| Crystal | Symmetry | Case | Functional | Result |
|---|---|---|---|---|
| antipolar orthorhombic hafnium oxide | - | under +3% shear between [001] and [010] | GGA-PBEsol | electron effective mass m* 1.17 m_e |
| CsO2Cl | Cmcm, no. 63 | under biaxial strain of +3% in the (100) plane, other dimensions fixed | GGA-PBEsol | electron effective mass m* 0.86 m_e |
| zirconium cobalt silicide ZrCoSi | Pnma, no. 62 | biaxially strained by +1.5% in the (100) plane | GGA-PBEsol | mean atomic volume 14.7 Å^3/atom |
| Ca2Ni3PdGe2P2 | C2, no. 5 | same cell size and shape as Ca2PdRh3Ge2P2 | r²SCAN | density of states within about 0.2 eV of the Fermi energy 0.559 states/eV per atom |